{"formula": "monoclinic hafnium(IV) oxide", "sg": "P21/c, monoclinic", "case": "hafnium-site sodium, -2 charge state, S = 1/2, symmetry close to C1", "xc": "DFT-HSE06", "remark": "this charge is never the stable one", "integrated spin density summed over all Hf sites [electrons]": -0.02, "integrated spin density summed over all Na sites [electrons]": 0.01, "integrated spin density summed over all O sites [electrons]": 1.01}
{"formula": "Si0.5Ge0.5(100)-(2×1):H with one H per dimer atom", "case": "C atom (in C6H18N3Zr; bonded to 3 H and N; one of 6 alike) of the adsorbed product of the step Si-H* + Zr(NMe2)4 → Si-Zr(NMe2)3* + HNMe2, θ = 0.82 nm⁻²", "xc": "r2SCAN ΔSCF on r2SCAN+rVV10 geometries", "remark": "its lab check passed, but had no case like this; one random arrangement of the alloy; the product may have lower forms", "C 1s core-electron binding energy (CEBE) from the adsorbate-free substrate's vacuum level on a scale anchored to one measured line [eV]": 290.89}